DFT results

| compound | space group | case | method | remark | result |
|---|---|---|---|---|---|
| clean W(110) surface | - | reaction HfCp(NMe2)3 → C11H22HfN3* + H* (by C-H scission; HfCp(NMe2)3 = (cyclopentadienyl)tris(dimethylamido)hafnium) at a full inhibitor layer of 1,2,4-triazole (bound by triazole → C2H3N3*; 2.7 per nm²), 1.48 nm² cell | rev-vdW-DF2//r2SCAN+rVV10 | not checked against measurements; a product has no bond to the surface, and might desorb | energy of the adsorbed products relative to the separated reactants -0.38 eV |
| amorphous oxide with a metal composition of In:Ga:Zn = 1:2:1 | - | Ga atom (bonded to 4 O; 2.96 Å from the defect) at interstitial H (charge -1; as H on metal; nearest metals Ga at 1.5 Å, Ga at 2.7 Å, In at 2.8 Å, Ga at 3.0 Å and Ga at 3.0 Å) | LAK on r2SCAN geometries | such values missed their lab check; a learned potential made the glass; usually not the lowest form at this charge; includes a lasting rearrangement of the glass | nuclear quadrupole coupling constant C_Q of ⁷¹Ga -25.9 MHz |
| amorphous In-Ga-Zn oxide (In:Ga:Zn = 2:1:2) | - | Ga atom (bonded to 5 O at 1.87 to 2.04 Å), defect-free, quenched sample 2 | LAK on r2SCAN geometries | such values missed their lab check; a learned potential made the glass | nuclear quadrupole coupling constant C_Q of ⁷¹Ga 13.2 MHz |
| amorphous InGaZnO4 with 6.9 OH per nm² | - | reaction O-H* + O-HfCl3* → (O)2HfCl2* + HCl (later ligand exchange; following O-H* + HfCl4 → O-HfCl3* + HCl; the grafted Hf is bonded to one O and one OH of the surface), 1.16 nm² cell | HSE06-D3(BJ)//r2SCAN+rVV10 | not checked against measurements; one patch of a glass that a learned potential made | energy change of reaction, final state = separated products 1.56 eV; ΔE_rxn (separated products, best site found) 1.46 eV |
| Σ11 (332)[1-10] symmetric tilt grain boundary in CsCl-type NiAl | - | - | RPBE | not checked against measurements | ideal work of separation 2.70 J m⁻² |
| β-Si3N4(0001) with 6.0 F and 6.0 NH per nm² | - | etch step (*N)2(*NH)SiF + HCl(g) → (*N)2SiClF···*NH2 (HCl adding across the Si-N back bond (to *NH)), 1.50 nm² cell | HSE06-D3(BJ)//r2SCAN+rVV10 with a ωB97M-V cluster correction | not checked against measurements | E_ads of the reactant (negative if bound) -0.26 eV; product energy minus the sum of the isolated reactant energies 0.86 eV |
| intermetallic CoAl | Pm-3m | freestanding NW (wire axis ∥ [100], D = 1.27 nm), 32 atoms per repeat, as Al16Co16 | RPBE on rescaled PBEsol geometries | not checked against measurements | E − E_bulk per atom at 0 K 0.519 eV atom⁻¹; effective surface energy γ_eff at 0 K (excess energy per nominal area) 2.27 J m⁻² |
| clean bixbyite In2O3(111) | - | reaction In(Me2amd)3* + 3 H* (on O) → In vacancy holding 3 H + In(Me2amd)3(g) (Me2amd = N,N'-dimethylacetamidinate) at a top In atom (originally bonded to 5 O), 1.78 nm² cell | RPBE//r2SCAN+rVV10 | not checked against measurements; a state may be metastable | energy change on desorption of the etch product -0.96 eV |
| gas-phase ion-pair formation e⁻ + PHMe2 → PHMe⁺ + CH3⁻ + e⁻ | - | - | ωB97M-V//ωB97X-D3(BJ) | not checked against measurements | thermodynamic threshold energy at 0 K 11.61 eV |
| polar orthorhombic (Pca21) ZrO2 with Ca on 3.12% of the cation sites and compensating vacancies on 1.56% of the O sites | - | (001) film at -1% biaxial strain, one quasi-random Zr31CaO63 cell, uniform polarization reversal through the tetragonal structure | LDA | the same calculation in r2SCAN+rVV10 missed its lab check; real films switch at far lower fields | intrinsic coercive field from max. dE/dP along the path, forward switching 7.1 MV/cm; intrinsic coercive field from the maximum slope of the switching path, backward 6.8 MV/cm |
| pseudomorphic magnesium on TiN(111) with a complete oxygen monolayer in the next nitrogen sites | - | - | RPBE | the same calculation in r2SCAN+rVV10 missed its lab check on wetting; an idealized termination | wetting energy per atom for monolayer 1 (relative to unstrained bulk metal, negative if wetting is favorable) -0.04 eV; energy cost per atom of growing monolayer 2 from strain-free bulk metal 0.04 eV; energy cost per atom of growing monolayer 3 from strain-free bulk metal 0.08 eV; γ(1 ML/substrate) − γ(bare substrate), with μ_metal = E_bulk -0.08 J m⁻²; adsorption energy per atom of the first monolayer, free-atom reference (positive = exothermic) 1.37 eV |
| monoclinic HfO2 | P21/c | Ta on Hf's site, charge 0, spin 1/2, about C1 symmetry, nucleus: O with 1 Ta at 2.15 Å and 3 Hf at 2.15 to 2.24 Å, 2.15 Å from the atom with the most spin | PBEsol on HSE06 geometries | - | ¹⁷O A_iso 1.49 MHz; electron–nuclear dipolar coupling constant T for ¹⁷O (A∥ = A_iso + 2T) -3.66 MHz; net unpaired spin inside the atomic Voronoi polyhedron 0.040 electrons |